First-principles data

According to LDA, a Sb dopant on a Hg site (Sb_Hg) in ordered Hg0.25Zn0.75S in P-4m2 (ε_biaxial = +1.2%, strain plane (001) in the ordered-cell basis, doping level 1/4) (remark: doubtful: the moment doesn't fit the electron count, so bands are partly filled on this k-mesh) has a net spin magnetic moment per cell of 0.745 Bohr magnetons and a largest atomic spin magnetic moment of 0.326 Bohr magnetons.